compound  theory  remark  result
SiCl(CH₃)₂* fragmentation step giving SiClCH₃* + CH₃* on an Ru(0001) slab  harmonic transition-state theory on RPBE//rev-vdW-DF2  -  log10 k_f(200 °C) in s⁻¹ 7.4; log10 k_f(300 °C) in s⁻¹ 8.3; log10 k_f(400 °C) in s⁻¹ 8.8; log10 of the site-normalized backward rate constant in s⁻¹ at unit coverages, 300 °C 5.9
CH₃N(CH₂)CH₂CN(CH)CH₃* dissociation to CH₃N(CH)CH₂CN(CH)CH₃* + H* on the CoAl(110) surface exposing both Al and Co  harmonic transition-state theory on r2SCAN+rVV10//rev-vdW-DF2  the same calculation in rev-vdW-DF2 missed its lab check on barriers; the slab's lower magnetic state isn't used  log10 k_f(200 °C) in s⁻¹ 9.4; log10 k_f(300 °C) in s⁻¹ 10.0; log10 k_f(400 °C) in s⁻¹ 10.5; log10 of the site-normalized backward rate constant in s⁻¹ at unit coverages, 300 °C 7.3
reaction IrCp(CO)2* → Ir(cyclo[CCHCHCHCH])(CO)2* + H* on Al/Ir-terminated IrAl(110)  harmonic transition-state theory on RPBE//rev-vdW-DF2  -  log10 k_f(200 °C) in s⁻¹ 4.3; log10 k_f(300 °C) in s⁻¹ 5.7; log10 k_f(400 °C) in s⁻¹ 6.8; log10 of the site-normalized backward rate constant in s⁻¹ at unit coverages, 300 °C 3.3; log10 of the probability of reaction per surface impingement from the gas at 300 °C -2.6
breakdown of Al(CH₂CHCH₂)(C₂H₅) already adsorbed on Al/Ni-terminated NiAl(110) into Al(C₂H₅)* and CH₂CHCH₂*  harmonic transition-state theory on r2SCAN+rVV10//rev-vdW-DF2  the same calculation in rev-vdW-DF2 missed its lab check on barriers; no saddle was found on the path  log10 k_f(200 °C) in s⁻¹ 12.0; log10 k_f(300 °C) in s⁻¹ 12.2; log10 k_f(400 °C) in s⁻¹ 12.3; log10 of the site-normalized backward rate constant in s⁻¹ at unit coverages, 300 °C 11.7